Relaxed structures from a DFT study of Y on Mo's site at the 1/2⟨111⟩ 71° mixed dislocation in Mo (Im-3m)

They can include metastable forms and reference structures, such as a clean host or a free molecule. Learned potentials proposed many of the starting structures, and made any amorphous part.

The defect in the dipole's cell (Mo608Y), relaxed in PBEsol with the first 417 atoms held:
609
Lattice="37.2058 0 -0.4518 1.2365 31.0146 0.4354 0 0 8.1315" pbc="T T T"
Mo 36.503 13.11 -0.17
Mo 28.993 4.07 -0.117
Mo 36.82 4.25 -0.085
Mo 21.181 4.267 -0.144
Mo 25.13 6.333 -0.12
Mo 32.86 6.316 -0.112
Mo 17.371 6.608 -0.111
Mo 28.992 8.49 -0.117
Mo 36.648 8.634 -0.127
Mo 21.357 8.67 -0.1
Mo 32.789 10.741 -0.128
Mo 25.204 10.775 -0.101
Mo 28.992 12.929 -0.115
Mo 21.506 13.174 -0.055
Mo 13.905 9.036 0.001
Mo 17.725 11.089 -0.047
Mo 14.124 13.567 0.037
Mo 17.855 15.637 0.018
Mo 10.41 11.468 0.111
Mo 10.399 15.875 0.106
Mo 6.924 9.01 0.228
Mo 6.688 13.537 0.182
Mo 2.95 15.581 0.2
Mo 3.434 6.584 0.337
Mo 3.089 11.046 0.273
Mo 3.693 2.279 0.429
Mo 7.634 4.643 0.438
Mo 38.205 30.953 0.424
Mo 7.77 0.3 0.521
Mo 15.705 0.194 0.643
Mo 11.747 2.535 0.604
Mo 19.779 2.158 0.719
Mo 15.888 4.507 0.737
Mo 11.963 6.821 0.708
Mo 35.569 2.031 0.842
Mo 31.592 4.093 0.797
Mo 23.794 4.17 0.767
Mo 27.705 6.286 0.785
Mo 35.445 6.386 0.794
Mo 19.969 6.503 0.786
Mo 31.546 8.502 0.784
Mo 23.896 8.584 0.795
Mo 16.336 8.886 0.841
Mo 27.727 10.72 0.792
Mo 35.31 10.815 0.764
Mo 20.198 10.967 0.831
Mo 31.505 12.939 0.774
Mo 23.987 13.062 0.827
Mo 16.582 13.432 0.902
Mo 20.321 15.509 0.894
Mo 5.072 28.987 0.946
Mo 9.275 9.206 1.041
Mo 12.848 11.391 0.952
Mo 9.16 13.642 1.036
Mo 12.898 15.846 0.98
Mo 16.654 17.957 0.961
Mo 9.136 18.08 1.014
Mo 5.331 20.204 1.024
Mo 12.914 20.298 0.997
Mo 16.745 22.435 0.993
Mo 9.094 22.517 1.004
Mo 5.196 24.632 0.994
Mo 12.935 24.733 1.003
Mo 16.847 26.849 1.021
Mo 9.049 26.926 0.991
Mo 12.955 29.146 1.013
Mo 5.542 11.198 1.137
Mo 5.418 15.718 1.07
Mo 1.664 17.777 1.082
Mo 6.079 6.699 1.244
Mo 1.978 8.735 1.219
Mo 1.771 13.242 1.159
Mo 2.253 4.361 1.279
Mo 2.436 0.066 1.365
Mo 6.379 2.417 1.367
Mo 10.411 0.344 1.469
Mo 10.405 4.759 1.465
Mo 18.37 0.067 1.57
Mo 14.434 2.425 1.569
Mo 37.691 15.438 1.589
Mo 26.396 4.1 1.68
Mo 34.199 4.157 1.712
Mo 18.549 4.379 1.656
Mo 30.28 6.28 1.691
Mo 22.553 6.41 1.687
Mo 14.726 6.717 1.691
Mo 26.442 8.519 1.693
Mo 34.1 8.553 1.686
Mo 18.83 8.77 1.719
Mo 30.258 10.707 1.687
Mo 22.694 10.862 1.719
Mo 26.483 12.975 1.71
Mo 34.012 13.005 1.66
Mo 15.277 11.234 1.798
Mo 19.039 13.299 1.776
Mo 19.135 17.845 1.843
Mo 11.562 9.219 1.891
Mo 11.65 13.653 1.893
Mo 7.902 15.827 1.942
Mo 15.384 15.757 1.855
Mo 11.649 18.09 1.903
Mo 15.437 20.244 1.889
Mo 7.852 20.278 1.916
Mo 3.993 22.384 1.915
Mo 11.648 22.529 1.905
Mo 7.78 24.703 1.9
Mo 15.511 24.686 1.909
Mo 3.821 26.769 1.873
Mo 11.648 26.949 1.905
Mo 7.714 29.086 1.871
Mo 15.577 29.082 1.937
Mo 7.973 11.368 1.982
Mo 4.231 13.387 2.03
Mo 4.138 17.908 1.959
Mo 0.83 6.478 2.149
Mo 4.482 8.855 2.097
Mo 0.609 10.919 2.105
Mo 1.02 2.149 2.216
Mo 4.919 4.491 2.198
Mo 8.834 6.815 2.218
Mo 5.109 0.192 2.293
Mo 9.07 2.532 2.331
Mo 13.05 0.301 2.416
Mo 17.114 2.289 2.507
Mo 13.177 4.653 2.495
Mo 36.503 13.11 2.54
Mo 28.993 4.07 2.593
Mo 36.82 4.25 2.625
Mo 21.181 4.267 2.567
Mo 25.13 6.333 2.59
Mo 32.86 6.316 2.599
Mo 17.371 6.608 2.6
Mo 28.992 8.49 2.594
Mo 36.648 8.634 2.584
Mo 21.357 8.67 2.61
Mo 32.789 10.741 2.583
Mo 25.204 10.775 2.61
Mo 28.992 12.929 2.596
Mo 13.905 9.036 2.712
Mo 17.725 11.089 2.663
Mo 21.506 13.174 2.656
Mo 14.124 13.567 2.748
Mo 17.855 15.637 2.729
Mo 2.414 28.87 2.735
Mo 10.41 11.467 2.822
Mo 10.399 15.875 2.816
Mo 6.629 18.014 2.839
Mo 14.158 18.044 2.789
Mo 2.826 20.1 2.846
Mo 17.947 20.157 2.78
Mo 10.383 20.311 2.812
Mo 6.541 22.465 2.813
Mo 14.199 22.5 2.805
Mo 2.604 24.541 2.802
Mo 10.36 24.739 2.807
Mo 6.441 26.862 2.786
Mo 14.244 26.919 2.819
Mo 10.339 29.147 2.796
Mo 6.924 9.01 2.939
Mo 6.688 13.537 2.893
Mo 2.95 15.581 2.911
Mo 18.212 28.98 2.86
Mo 3.434 6.584 3.047
Mo 3.089 11.046 2.983
Mo 3.693 2.279 3.139
Mo 7.634 4.643 3.148
Mo 38.205 30.953 3.135
Mo 7.77 0.3 3.232
Mo 11.747 2.535 3.315
Mo 15.705 0.194 3.353
Mo 19.779 2.158 3.43
Mo 15.888 4.507 3.448
Mo 11.963 6.821 3.419
Mo 31.592 4.093 3.508
Mo 23.794 4.17 3.477
Mo 27.705 6.286 3.495
Mo 35.445 6.386 3.505
Mo 19.969 6.503 3.497
Mo 31.546 8.502 3.495
Mo 23.896 8.584 3.505
Mo 27.727 10.72 3.502
Mo 35.31 10.815 3.475
Mo 20.198 10.967 3.542
Mo 31.505 12.939 3.485
Mo 23.987 13.062 3.537
Mo 35.569 2.031 3.553
Mo 16.336 8.886 3.552
Mo 16.582 13.432 3.612
Mo 20.321 15.509 3.605
Mo 12.848 11.391 3.662
Mo 9.16 13.642 3.746
Mo 12.898 15.846 3.691
Mo 16.654 17.957 3.672
Mo 9.136 18.08 3.725
Mo 5.331 20.204 3.735
Mo 12.914 20.298 3.707
Mo 16.745 22.435 3.704
Mo 9.094 22.517 3.714
Mo 5.196 24.632 3.704
Mo 12.935 24.733 3.714
Mo 16.847 26.849 3.732
Mo 9.049 26.926 3.701
Mo 5.072 28.987 3.657
Mo 12.955 29.146 3.724
Mo 9.274 9.205 3.752
Mo 5.542 11.198 3.848
Mo 5.418 15.718 3.78
Mo 1.664 17.777 3.792
Mo 1.978 8.735 3.929
Mo 1.771 13.242 3.869
Mo 2.253 4.361 3.99
Mo 6.079 6.699 3.954
Mo 2.436 0.066 4.075
Mo 6.379 2.417 4.078
Mo 10.411 0.344 4.179
Mo 10.405 4.759 4.176
Mo 18.37 0.067 4.28
Mo 14.434 2.425 4.279
Mo 37.691 15.438 4.299
Mo 26.396 4.1 4.39
Mo 34.199 4.157 4.423
Mo 18.549 4.379 4.367
Mo 30.28 6.28 4.402
Mo 22.553 6.41 4.398
Mo 14.726 6.717 4.402
Mo 26.442 8.519 4.404
Mo 34.1 8.553 4.396
Mo 18.83 8.77 4.429
Mo 30.258 10.707 4.397
Mo 22.694 10.862 4.429
Mo 26.483 12.975 4.42
Mo 34.012 13.005 4.37
Mo 15.277 11.234 4.509
Mo 19.039 13.299 4.487
Mo 11.562 9.219 4.602
Mo 11.65 13.653 4.603
Mo 15.384 15.757 4.565
Mo 19.135 17.845 4.553
Mo 11.649 18.09 4.613
Mo 15.437 20.244 4.6
Mo 7.852 20.278 4.627
Mo 3.993 22.384 4.626
Mo 11.648 22.529 4.616
Mo 7.78 24.703 4.61
Mo 15.511 24.686 4.619
Mo 3.821 26.769 4.584
Mo 11.648 26.949 4.616
Mo 7.714 29.086 4.581
Mo 15.577 29.082 4.647
Mo 7.973 11.368 4.693
Mo 4.231 13.387 4.741
Mo 7.902 15.827 4.653
Mo 4.138 17.908 4.669
Mo 4.482 8.855 4.808
Mo 0.609 10.919 4.816
Mo 1.02 2.149 4.926
Mo 4.919 4.491 4.909
Mo 0.83 6.478 4.86
Mo 8.834 6.815 4.928
Mo 5.109 0.192 5.004
Mo 9.07 2.532 5.041
Mo 13.05 0.301 5.126
Mo 17.114 2.289 5.218
Mo 13.177 4.653 5.205
Mo 28.993 4.07 5.304
Mo 36.82 4.25 5.336
Mo 21.181 4.267 5.277
Mo 25.13 6.333 5.301
Mo 32.86 6.316 5.309
Mo 17.371 6.608 5.31
Mo 28.992 8.49 5.304
Mo 36.648 8.634 5.294
Mo 21.357 8.67 5.321
Mo 32.788 10.741 5.293
Mo 25.204 10.775 5.32
Mo 28.992 12.929 5.307
Mo 36.503 13.11 5.251
Mo 13.905 9.036 5.422
Mo 17.725 11.089 5.374
Mo 21.506 13.174 5.366
Mo 17.855 15.637 5.439
Mo 2.414 28.87 5.445
Mo 10.41 11.467 5.532
Mo 14.124 13.567 5.459
Mo 10.399 15.875 5.527
Mo 14.158 18.044 5.5
Mo 17.947 20.157 5.49
Mo 10.383 20.311 5.522
Mo 6.541 22.465 5.524
Mo 14.199 22.5 5.516
Mo 2.604 24.541 5.512
Mo 10.36 24.739 5.518
Mo 6.441 26.862 5.497
Mo 14.244 26.919 5.529
Mo 10.339 29.147 5.507
Mo 6.924 9.01 5.649
Mo 6.688 13.537 5.603
Mo 2.95 15.581 5.621
Mo 6.629 18.014 5.55
Mo 2.826 20.1 5.556
Mo 18.212 28.98 5.57
Mo 3.089 11.046 5.694
Mo 3.693 2.279 5.85
Mo 3.434 6.584 5.758
Mo 38.205 30.953 5.845
Mo 7.77 0.3 5.942
Mo 7.634 4.642 5.859
Mo 11.747 2.535 6.025
Mo 15.705 0.194 6.064
Mo 19.779 2.158 6.14
Mo 11.963 6.821 6.129
Mo 31.592 4.093 6.218
Mo 23.794 4.17 6.188
Mo 15.888 4.507 6.158
Mo 27.705 6.286 6.206
Mo 35.445 6.386 6.215
Mo 19.969 6.503 6.207
Mo 31.546 8.502 6.205
Mo 23.896 8.584 6.216
Mo 27.727 10.72 6.213
Mo 35.31 10.815 6.185
Mo 31.505 12.939 6.195
Mo 23.987 13.062 6.248
Mo 35.569 2.031 6.263
Mo 16.336 8.886 6.262
Mo 20.198 10.967 6.252
Mo 16.582 13.432 6.323
Mo 20.321 15.509 6.315
Mo 12.848 11.39 6.373
Mo 12.898 15.846 6.401
Mo 16.654 17.957 6.382
Mo 9.136 18.08 6.435
Mo 5.331 20.204 6.445
Mo 12.914 20.298 6.418
Mo 16.745 22.435 6.415
Mo 9.094 22.517 6.425
Mo 5.196 24.632 6.415
Mo 12.935 24.733 6.424
Mo 16.847 26.849 6.442
Mo 9.049 26.926 6.412
Mo 5.072 28.987 6.367
Mo 12.955 29.146 6.434
Mo 9.274 9.206 6.463
Mo 9.16 13.642 6.457
Mo 5.418 15.718 6.491
Mo 1.664 17.777 6.503
Mo 1.978 8.735 6.64
Mo 5.542 11.198 6.558
Mo 1.771 13.242 6.58
Mo 2.253 4.361 6.7
Mo 6.079 6.699 6.665
Mo 2.436 0.066 6.786
Mo 6.379 2.417 6.789
Mo 10.411 0.344 6.89
Mo 10.405 4.758 6.887
Mo 18.37 0.067 6.991
Mo 14.434 2.425 6.99
Mo 37.691 15.438 7.009
Mo 26.396 4.1 7.101
Mo 34.199 4.157 7.134
Mo 18.549 4.379 7.078
Mo 30.28 6.28 7.113
Mo 22.553 6.41 7.109
Mo 14.726 6.717 7.113
Mo 26.442 8.519 7.115
Mo 34.1 8.553 7.107
Mo 18.83 8.77 7.14
Mo 30.258 10.707 7.108
Mo 22.694 10.862 7.14
Mo 26.483 12.975 7.131
Mo 34.012 13.005 7.081
Mo 15.277 11.234 7.22
Mo 19.039 13.299 7.198
Mo 11.562 9.219 7.313
Mo 11.65 13.653 7.314
Mo 15.384 15.757 7.276
Mo 19.135 17.845 7.264
Mo 11.649 18.09 7.324
Mo 15.437 20.244 7.311
Mo 7.852 20.278 7.338
Mo 3.993 22.384 7.337
Mo 11.648 22.529 7.327
Mo 7.78 24.703 7.321
Mo 15.511 24.686 7.33
Mo 3.821 26.769 7.295
Mo 11.648 26.949 7.327
Mo 7.714 29.086 7.292
Mo 7.973 11.368 7.404
Mo 7.902 15.827 7.364
Mo 4.138 17.908 7.38
Mo 15.577 29.082 7.358
Mo 4.482 8.855 7.519
Mo 0.609 10.919 7.527
Mo 4.231 13.387 7.452
Mo 1.02 2.149 7.637
Mo 4.919 4.491 7.62
Mo 0.83 6.478 7.571
Mo 8.834 6.815 7.639
Mo 5.109 0.192 7.715
Mo 13.05 0.301 7.837
Mo 9.07 2.532 7.752
Mo 17.114 2.289 7.929
Mo 13.177 4.653 7.916
Mo 14.158 18.044 8.211
Mo 17.947 20.157 8.201
Mo 10.383 20.311 8.233
Mo 6.541 22.465 8.235
Mo 14.199 22.5 8.227
Mo 2.604 24.541 8.223
Mo 10.36 24.739 8.229
Mo 6.441 26.862 8.208
Mo 14.244 26.919 8.24
Mo 2.414 28.87 8.156
Mo 10.339 29.147 8.218
Mo 6.629 18.014 8.261
Mo 2.826 20.1 8.267
Mo 18.212 28.98 8.281
Mo 32.742 15.192 -0.155
Mo 25.064 1.937 -0.146
Mo 32.93 1.941 -0.078
Mo 25.251 15.252 -0.07
Mo 21.596 17.716 0.011
Mo 25.346 19.762 -0.018
Mo 21.802 22.248 0.071
Mo 25.876 24.291 0.093
Mo 22.092 26.64 0.136
Mo 26.205 28.597 0.22
Mo 22.272 30.952 0.22
Mo 30.359 26.373 0.315
Mo 30.235 30.68 0.331
Mo 34.283 28.622 0.432
Mo 34.607 24.326 0.54
Mo 35.091 19.829 0.646
Mo 35.223 15.305 0.716
Mo 31.483 17.371 0.746
Mo 31.33 21.837 0.73
Mo 27.685 1.877 0.778
Mo 27.741 15.159 0.806
Mo 27.765 19.567 0.824
Mo 24.05 17.576 0.884
Mo 24.285 22.12 0.949
Mo 20.438 20.051 0.958
Mo 1.457 22.281 1.021
Mo 20.671 24.516 1.002
Mo 1.191 26.659 0.961
Y 28.889 24.122 1.131
Mo 24.749 26.509 1.055
Mo 20.861 28.862 1.07
Mo 28.904 28.492 1.202
Mo 24.937 30.824 1.151
Mo 32.88 30.732 1.273
Mo 33.061 26.408 1.37
Mo 36.96 28.748 1.363
Mo 37.547 19.974 1.512
Mo 33.699 22.022 1.536
Mo 37.218 24.434 1.451
Mo 22.427 2.04 1.64
Mo 33.951 17.491 1.602
Mo 30.302 1.878 1.706
Mo 30.245 15.137 1.68
Mo 26.507 17.426 1.746
Mo 30.23 19.519 1.673
Mo 22.782 15.377 1.768
Mo 22.903 19.922 1.834
Mo 26.692 21.938 1.786
Mo 19.28 22.349 1.889
Mo 23.258 24.409 1.909
Mo 19.459 26.753 1.933
Mo 23.528 28.729 1.993
Mo 27.437 26.418 2.058
Mo 27.593 30.715 2.088
Mo 31.607 28.52 2.195
Mo 35.54 30.836 2.21
Mo 31.942 24.226 2.32
Mo 35.746 26.54 2.305
Mo 36.153 22.167 2.396
Mo 36.408 17.636 2.467
Mo 32.655 19.67 2.507
Mo 25.065 1.938 2.563
Mo 32.929 1.94 2.632
Mo 32.742 15.194 2.555
Mo 25.252 15.251 2.64
Mo 28.991 17.341 2.601
Mo 29 21.66 2.635
Mo 21.597 17.716 2.721
Mo 25.349 19.769 2.697
Mo 21.8 22.248 2.782
Mo 25.905 24.299 2.819
Mo 18.088 24.61 2.813
Mo 22.089 26.64 2.846
Mo 26.211 28.586 2.929
Mo 22.27 30.954 2.93
Mo 30.236 30.684 3.041
Mo 30.306 26.305 3.085
Mo 34.283 28.623 3.145
Mo 34.587 24.328 3.254
Mo 35.222 15.305 3.428
Mo 35.09 19.832 3.354
Mo 31.316 21.862 3.424
Mo 27.684 1.875 3.49
Mo 27.742 15.159 3.517
Mo 31.485 17.371 3.457
Mo 27.773 19.572 3.543
Mo 24.049 17.574 3.595
Mo 20.438 20.051 3.669
Mo 24.284 22.125 3.665
Mo 1.457 22.282 3.731
Mo 20.666 24.516 3.714
Mo 1.19 26.66 3.671
Mo 24.742 26.509 3.77
Mo 20.863 28.861 3.781
Mo 28.915 28.493 3.917
Mo 24.933 30.831 3.862
Mo 28.714 24.211 3.955
Mo 32.882 30.736 3.987
Mo 33.058 26.414 4.089
Mo 36.958 28.748 4.074
Mo 37.547 19.975 4.223
Mo 33.688 22.023 4.249
Mo 37.217 24.435 4.161
Mo 33.952 17.492 4.31
Mo 30.302 1.881 4.415
Mo 22.429 2.037 4.35
Mo 30.245 15.136 4.389
Mo 30.231 19.528 4.385
Mo 22.782 15.376 4.479
Mo 26.505 17.423 4.455
Mo 22.904 19.923 4.543
Mo 26.702 21.966 4.503
Mo 19.28 22.349 4.6
Mo 23.265 24.41 4.618
Mo 19.458 26.754 4.643
Mo 27.461 26.388 4.736
Mo 23.527 28.734 4.701
Mo 27.59 30.717 4.797
Mo 31.592 28.506 4.9
Mo 35.544 30.838 4.919
Mo 31.884 24.221 5.021
Mo 35.745 26.539 5.013
Mo 36.153 22.167 5.105
Mo 36.408 17.636 5.177
Mo 32.656 19.67 5.215
Mo 25.065 1.938 5.275
Mo 32.928 1.938 5.344
Mo 32.741 15.195 5.266
Mo 28.992 17.343 5.311
Mo 29.042 21.723 5.308
Mo 25.252 15.251 5.351
Mo 21.596 17.716 5.432
Mo 25.348 19.767 5.406
Mo 21.801 22.249 5.494
Mo 25.899 24.299 5.525
Mo 18.087 24.61 5.524
Mo 22.09 26.639 5.558
Mo 26.208 28.594 5.647
Mo 22.269 30.953 5.642
Mo 30.284 26.274 5.769
Mo 30.24 30.681 5.754
Mo 34.281 28.627 5.857
Mo 34.595 24.325 5.96
Mo 35.223 15.304 6.137
Mo 35.092 19.829 6.065
Mo 27.686 1.874 6.199
Mo 27.741 15.159 6.227
Mo 31.486 17.366 6.166
Mo 27.765 19.574 6.238
Mo 31.336 21.848 6.155
Mo 24.048 17.574 6.305
Mo 20.438 20.051 6.379
Mo 24.291 22.12 6.369
Mo 1.457 22.281 6.441
Mo 28.693 24.158 6.409
Mo 20.667 24.516 6.425
Mo 1.191 26.66 6.382
Mo 24.746 26.521 6.471
Mo 20.862 28.861 6.491
Mo 28.897 28.492 6.615
Mo 24.937 30.825 6.571
Mo 32.886 30.742 6.692
Mo 33.066 26.403 6.78
Mo 36.959 28.747 6.783
Mo 37.547 19.974 6.933
Mo 37.222 24.435 6.871
Mo 33.952 17.491 7.021
Mo 33.703 22.021 6.962
Mo 30.302 1.88 7.128
Mo 22.429 2.039 7.061
Mo 30.244 15.136 7.1
Mo 30.226 19.525 7.088
Mo 22.782 15.377 7.189
Mo 26.506 17.424 7.164
Mo 26.71 21.968 7.213
Mo 22.903 19.923 7.255
Mo 19.281 22.349 7.311
Mo 23.275 24.412 7.329
Mo 27.463 26.364 7.436
Mo 19.459 26.753 7.355
Mo 23.526 28.731 7.414
Mo 27.593 30.718 7.51
Mo 31.592 28.5 7.612
Mo 35.543 30.838 7.632
Mo 31.925 24.219 7.725
Mo 35.746 26.539 7.724
Mo 36.158 22.165 7.815
Mo 36.408 17.636 7.888
Mo 32.655 19.665 7.928
Mo 28.989 17.341 8.021
Mo 29.049 21.641 7.98
Mo 18.087 24.61 8.234
